Calculated properties

* hydrogenated amorphous silicon carbide (SiC:H) with 42% H (modelled as Si40C44H60), reaction Si-Si + HBr → Si-Br + H-Si of one molecule with one Si-Si bond, at one 2.39 Å bond picked as typical, with the attacked Si bonded to 1 H, 2 C and 1 Si, and the leaving Si to 2 C and 2 Si at angles of 95°, 115° and 130° to the bond: PBE0-D3(BJ) on r2SCAN+rVV10 geometries (remark: the glass is a bond-switching model; the highest of 2 saddles) calculated gap of the cell at Γ (at the transition state) 3.79 eV
* In₂O₃ glass, reaction In-O + H2S → In-SH + H-O of one molecule with one In-O bond, at one 2.14 Å bond picked as typical, with the attacked In bonded to 6 O, and the leaving O to 3 In at angles of 100° and 118° to the bond: PBE0-D3(BJ) on r2SCAN+rVV10 geometries (remark: a learned potential made the glass; the molecule falls apart with no barrier; the attacked bond doesn't fully break) calculated gap of the cell at Γ (in the product) 2.38 eV
* WO₃ glass, reaction W-O + H2S → W-SH + H-O of one molecule with one W-O bond, at one 1.93 Å bond picked as typical, with the attacked W bonded to 6 O, and the leaving O to 2 W at an angle of 109° to the bond: PBE0-D3(BJ) on r2SCAN+rVV10 geometries (remark: a learned potential made the glass; its cells are open ones, with large voids; the attacked bond doesn't fully break; a higher saddle may lie on the way) calculated gap of the cell at Γ (at the transition state) 3.65 eV
* amorphous GeSe, reaction Ge-Ge + CH3OH → Ge-OCH3 + H-Ge of one molecule with one Ge-Ge bond, at one 2.55 Å bond picked for a low transition state, with the attacked Ge bonded to 1 Se and 3 Ge, and the leaving Ge to 3 Se and 1 Ge at angles of 110°, 110° and 127° to the bond: PBE0-D3(BJ) on r2SCAN+rVV10 geometries (remark: a learned potential made the glass; the highest of 2 saddles; a higher saddle may lie on the way) calculated gap of the cell at Γ (at the transition state) 1.95 eV
* amorphous SiO2 with one OH group to six Si (modelled as Si36O75H6), reaction Si-O + HBr → Si-Br + H-O of one molecule with one Si-O bond, at one 1.61 Å bond picked as typical, with the attacked Si bonded to 4 O, and the leaving O to 2 Si at an angle of 170° to the bond: PBE0-D3(BJ) on r2SCAN+rVV10 geometries (remark: the glass is a bond-switching model; the attacked bond doesn't fully break) calculated gap of the cell at Γ (in the product) 6.80 eV
* Si₄O₅N₂ glass, reaction Si-N + HCl → Si-Cl + H-N of one molecule with one Si-N bond, at one 1.84 Å bond picked for a low product, with the attacked Si bonded to 3 O and 1 N, and the leaving N to 3 Si at angles of 110° and 142° to the bond: r2SCAN+rVV10 (remark: a learned potential made the glass) calculated gap of the cell at Γ (before the molecule comes) 4.25 eV, calculated gap of the cell at Γ (with the molecule beside it, before it reacts) 4.28 eV, calculated gap of the cell at Γ (at the transition state) 4.31 eV, calculated gap of the cell at Γ (in the product) 4.55 eV
* organosilicate glass (SiCOH) with CH3/Si = 1/3 (Si₃₀C₁₀O₅₅H₃₀ model), reaction Si-CH3 + CH3OH → Si-OCH3 + CH4 of one molecule with one Si-CH3 bond, at one 1.84 Å bond picked for a low transition state, with the attacked Si bonded to 3 O and 1 C, and the leaving C to 3 H and 1 Si at angles of 110°, 111° and 112° to the bond: PBE0-D3(BJ) on r2SCAN+rVV10 geometries (remark: the glass is a bond-switching model) calculated gap of the cell at Γ (before the molecule comes) 8.00 eV, calculated gap of the cell at Γ (with the molecule beside it, before it reacts) 6.99 eV, calculated gap of the cell at Γ (at the transition state) 6.87 eV, calculated gap of the cell at Γ (in the product) 7.70 eV
* glassy SiO_x at x = 1.5 (Si₄₄O₆₆ structural model), reaction Si-O + HCl → Si-Cl + H-O of one molecule with one Si-O bond, at one 1.66 Å bond picked for a low transition state, with the attacked Si bonded to 3 O and 1 Si, and the leaving O to 2 Si at an angle of 121° to the bond: PBE0-D3(BJ) on r2SCAN+rVV10 geometries (remark: the glass is a bond-switching model; a higher saddle may lie on the way) calculated gap of the cell at Γ (at the transition state) 4.50 eV
* MgSiO₃ glass, reaction Si-O + HBr → Si-Br + H-O of one molecule with one Si-O bond, at one 1.73 Å bond picked as typical, with the attacked Si bonded to 4 O, and the leaving O to 2 Si and 1 Mg at angles of 120° and 132° to the bond: PBE0-D3(BJ) on r2SCAN+rVV10 geometries (remark: a learned potential made the glass) calculated gap of the cell at Γ (before the molecule comes) 6.18 eV
* Ga₂O₃ glass, reaction Ga-O + NH3 → Ga-NH2 + H-O of one molecule with one Ga-O bond, at one 2.01 Å bond picked as typical, with the attacked Ga bonded to 6 O, and the leaving O to 3 Ga at angles of 112° and 136° to the bond: PBE0-D3(BJ) on r2SCAN+rVV10 geometries (remark: a learned potential made the glass) calculated gap of the cell at Γ (before the molecule comes) 4.58 eV, calculated gap of the cell at Γ (with the molecule beside it, before it reacts) 4.51 eV, calculated gap of the cell at Γ (in the product) 4.28 eV
* Ta₃N₅ glass, reaction Ta-N + HCl → Ta-Cl + H-N of one molecule with one Ta-N bond, at one 1.89 Å bond picked for a low transition state, with the attacked Ta bonded to 5 N, and the leaving N to 3 Ta at angles of 93° and 172° to the bond: PBE0-D3(BJ) on r2SCAN+rVV10 geometries (remark: a learned potential made the glass) calculated gap of the cell at Γ (before the molecule comes) 2.97 eV
* porous OSG low-k dielectric (SiCOH) with Si:CH3 = 3:2 (represented by Si₂₇C₁₈O₄₅H₅₄), reaction Si-CH3 + HBr → Si-Br + CH4 of one molecule with one Si-CH3 bond, at one 1.84 Å bond picked as typical, with the attacked Si bonded to 3 O and 1 C, and the leaving C to 3 H and 1 Si at angles of 110°, 111° and 111° to the bond: PBE0-D3(BJ) on r2SCAN+rVV10 geometries (remark: the glass is a bond-switching model) calculated gap of the cell at Γ (before the molecule comes) 7.77 eV, calculated gap of the cell at Γ (with the molecule beside it, before it reacts) 7.57 eV, calculated gap of the cell at Γ (at the transition state) 5.67 eV, calculated gap of the cell at Γ (in the product) 7.48 eV
* SiN:H (Si-rich, amorphous, H content 13 at.%, model Si₅₂N₅₆H₁₆), reaction Si-Si + HCl → Si-Cl + H-Si of one molecule with one Si-Si bond, at one 2.43 Å bond picked for a low transition state, with the attacked Si bonded to 3 N and 1 Si, and the leaving Si to 1 H, 2 N and 1 Si at angles of 106°, 110° and 117° to the bond: PBE0-D3(BJ) on r2SCAN+rVV10 geometries (remark: the glass is a bond-switching model; the highest of 2 saddles; the attacked bond doesn't fully break; a higher saddle may lie on the way) calculated gap of the cell at Γ (at the transition state) 3.62 eV
* SrTiO₃ glass, reaction Sr-O + HCl → Sr-Cl + H-O of one molecule with one Sr-O bond, at one 2.59 Å bond picked as typical, with the attacked Sr bonded to 7 O, and the leaving O to 1 Ti and 3 Sr at angles of 89°, 97° and 110° to the bond: PBE0-D3(BJ) on r2SCAN+rVV10 geometries (remark: a learned potential made the glass; the molecule falls apart with no barrier) calculated gap of the cell at Γ (in the product) 4.80 eV
* amorphous hydrogenated silicon with 10 at.% hydrogen content (simulated as H₁₂Si₁₀₈), reaction Si-H + NH3 → Si-NH2 + H2 of one molecule with one Si-H bond, at one 1.5 Å bond picked as typical, with the attacked Si bonded to H at 1.50, Si at 2.35, Si at 2.36 and Si at 2.36 Å, and the leaving H to 1 Si: PBE0-D3(BJ) on r2SCAN+rVV10 geometries (remark: a learned potential made the glass) calculated gap of the cell at Γ (before the molecule comes) 2.44 eV, calculated gap of the cell at Γ (with the molecule beside it, before it reacts) 2.33 eV, calculated gap of the cell at Γ (in the product) 2.42 eV
* B- and P-doped silica glass with B:P:Si = 3:2:14 (simulated as Si₂₈B₆P₄O₇₅), reaction P-O + HBr → P-Br + H-O of one molecule with one P-O bond, at one 1.56 Å bond picked for a low transition state, with the attacked P bonded to 4 O, and the leaving O to 1 B and 1 P at an angle of 110° to the bond: r2SCAN+rVV10 (remark: the glass is a bond-switching model; the highest of 3 saddles; a higher saddle may lie on the way) calculated gap of the cell at Γ (at the transition state) 4.70 eV
* amorphous La2O3, reaction La-O + NH3 → La-NH2 + H-O of one molecule with one La-O bond, at one 2.36 Å bond picked as typical, with the attacked La bonded to 6 O, and the leaving O to 4 La at angles of 100°, 120° and 133° to the bond: PBE0-D3(BJ) on r2SCAN+rVV10 geometries (remark: a learned potential made the glass; the attacked bond doesn't fully break) calculated gap of the cell at Γ (in the product) 5.46 eV
* amorphous Ta2O5, reaction Ta-O + HCl → Ta-Cl + H-O of one molecule with one Ta-O bond, at one 2.01 Å bond picked for a low transition state, with the attacked Ta bonded to 5 O, and the leaving O to 3 Ta at angles of 100° and 141° to the bond: PBE0-D3(BJ) on r2SCAN+rVV10 geometries (remark: a learned potential made the glass) calculated gap of the cell at Γ (before the molecule comes) 5.52 eV, calculated gap of the cell at Γ (with the molecule beside it, before it reacts) 5.41 eV
* LaAlO₃ glass, reaction Al-O + HF → Al-F + H-O of one molecule with one Al-O bond, at one 1.77 Å bond picked as typical, with the attacked Al bonded to 4 O, and the leaving O to 1 Al and 3 La at angles of 98°, 101° and 139° to the bond: r2SCAN+rVV10 (remark: a learned potential made the glass; the molecule falls apart with no barrier; the attacked bond doesn't fully break) calculated gap of the cell at Γ (in the product) 4.11 eV
* amorphous GeS2, reaction Ge-S + HCl → Ge-Cl + H-S of one molecule with one Ge-S bond, at one 2.35 Å bond picked for a low transition state, with the attacked Ge bonded to 2 S, and the leaving S to 2 Ge at an angle of 83° to the bond: PBE0-D3(BJ) on r2SCAN+rVV10 geometries (remark: a learned potential made the glass; the attacked bond doesn't fully break) calculated gap of the cell at Γ (at the transition state) 3.25 eV, calculated gap of the cell at Γ (in the product) 3.34 eV
* HfO₂ glass, reaction Hf-O + H2S → Hf-SH + H-O of one molecule with one Hf-O bond, at one 2.08 Å bond picked for a low transition state and for a low product, with the attacked Hf bonded to 6 O, and the leaving O to 3 Hf at angles of 106° and 147° to the bond: PBE0-D3(BJ) on r2SCAN+rVV10 geometries (remark: a learned potential made the glass; the highest of 2 saddles; the attacked bond doesn't fully break; a higher saddle may lie on the way) calculated gap of the cell at Γ (at the transition state) 5.52 eV
* amorphous SiOCN (hydrogen content 11 at.%, cell composition Si₄₀O₄₀N₁₈C₁₀H₁₄), reaction Si-C + HBr → Si-Br + H-C of one molecule with one Si-C bond, at one 1.84 Å bond picked as typical, with the attacked Si bonded to 1 O and 3 C, and the leaving C to 2 H and 2 Si at angles of 105°, 109° and 114° to the bond: PBE0-D3(BJ) on r2SCAN+rVV10 geometries (remark: the glass is a bond-switching model; the highest of 2 saddles; a higher saddle may lie on the way) calculated gap of the cell at Γ (at the transition state) 2.98 eV
* La₂Si₂O₇ glass, reaction Si-O + H2S → Si-SH + H-O of one molecule with one Si-O bond, at one 1.65 Å bond picked for a low transition state, with the attacked Si bonded to 4 O, and the leaving O to 1 Si and 2 La at angles of 96° and 108° to the bond: PBE0-D3(BJ) on r2SCAN+rVV10 geometries (remark: a learned potential made the glass) calculated gap of the cell at Γ (before the molecule comes) 6.96 eV
* amorphous SiBCN with 8% H (modelled as Si28B24N54C8H10), reaction Si-N + CH3OH → Si-OCH3 + H-N of one molecule with one Si-N bond, at one 1.79 Å bond picked as typical, with the attacked Si bonded to 4 N, and the leaving N to 3 Si at angles of 114° and 132° to the bond: PBE0-D3(BJ) on r2SCAN+rVV10 geometries (remark: the glass is a bond-switching model; this glass's gap and easiest reactions may be those of defects) calculated gap of the cell at Γ (before the molecule comes) 4.09 eV, calculated gap of the cell at Γ (with the molecule beside it, before it reacts) 4.08 eV
* Hf₂Si₂O₅N₂ glass, reaction Si-N + H2 → Si-H + H-N of one molecule with one Si-N bond, at one 1.68 Å bond picked for a low transition state, with the attacked Si bonded to 2 O and 2 N, and the leaving N to 2 Si and 1 Hf at angles of 121° and 128° to the bond: PBE0-D3(BJ) on r2SCAN+rVV10 geometries (remark: a learned potential made the glass) calculated gap of the cell at Γ (before the molecule comes) 5.32 eV, calculated gap of the cell at Γ (with the molecule beside it, before it reacts) 5.39 eV
* Y₂O₃ glass, reaction Y-O + HBr → Y-Br + H-O of one molecule with one Y-O bond, at one 2.28 Å bond picked for a low transition state and for a low product, with the attacked Y bonded to 5 O, and the leaving O to 4 Y at angles of 92°, 92° and 132° to the bond: PBE0-D3(BJ) on r2SCAN+rVV10 geometries (remark: a learned potential made the glass) calculated gap of the cell at Γ (before the molecule comes) 6.05 eV
* GeSe₂ glass, reaction Se-Se + HCl → Se-Cl + H-Se of one molecule with one Se-Se bond, at one 2.44 Å bond picked as typical, with the attacked Se bonded to 1 Ge and 1 Se, and the leaving Se to 1 Ge and 1 Se at an angle of 93° to the bond: PBE0-D3(BJ) on r2SCAN+rVV10 geometries (remark: a learned potential made the glass; the gap nearly closes, so one determinant may be unreliable) calculated gap of the cell at Γ (at the transition state) 1.24 eV
* As₂Se₃ glass, reaction As-Se + NH3 → As-NH2 + H-Se of one molecule with one As-Se bond, at one 2.43 Å bond picked for a low transition state and for a low product, with the attacked As bonded to 3 Se, and the leaving Se to 2 As at an angle of 91° to the bond: PBE0-D3(BJ) on r2SCAN+rVV10 geometries (remark: a learned potential made the glass) calculated gap of the cell at Γ (before the molecule comes) 2.72 eV, calculated gap of the cell at Γ (with the molecule beside it, before it reacts) 2.70 eV, calculated gap of the cell at Γ (at the transition state) 2.68 eV, calculated gap of the cell at Γ (in the product) 2.62 eV
* a-SiOC (9 at.% C, H-free, Si₄₂C₁₀O₆₄ supercell), reaction Si-O + HBr → Si-Br + H-O of one molecule with one Si-O bond, at one 1.66 Å bond picked as typical, with the attacked Si bonded to 3 O and 1 C, and the leaving O to 2 Si at an angle of 129° to the bond: PBE0-D3(BJ) on r2SCAN+rVV10 geometries (remark: the glass is a bond-switching model) calculated gap of the cell at Γ (before the molecule comes) 7.16 eV, calculated gap of the cell at Γ (with the molecule beside it, before it reacts) 6.87 eV
* amorphous organosilicate dielectric (SiCOH) with a CH₂ bridge fraction of 0.25 (model composition Si₃₂C₁₆O₄₈H₃₂), reaction Si-C + H2S → Si-SH + H-C of one molecule with one Si-C bond, at one 1.87 Å bond picked for a low transition state, with the attacked Si bonded to 2 O and 2 C, and the leaving C to 2 H and 2 Si at angles of 109°, 110° and 111° to the bond: PBE0-D3(BJ) on r2SCAN+rVV10 geometries (remark: the glass is a bond-switching model) calculated gap of the cell at Γ (before the molecule comes) 7.17 eV, calculated gap of the cell at Γ (with the molecule beside it, before it reacts) 7.13 eV, calculated gap of the cell at Γ (at the transition state) 5.84 eV, calculated gap of the cell at Γ (in the product) 6.71 eV
* amorphous Al3O3N, reaction Al-O + HBr → Al-Br + H-O of one molecule with one Al-O bond, at one 1.93 Å bond picked for a low product, with the attacked Al bonded to 5 O, and the leaving O to 3 Al at angles of 113° and 124° to the bond: r2SCAN+rVV10 (remark: a learned potential made the glass; the molecule falls apart with no barrier) calculated gap of the cell at Γ (in the product) 4.12 eV